Al2 Ga1 Pt1 Sr2 (P$\bar{6}$m2, hexagonal) / GGA-PBEsol / bulk modulus: 48 GPa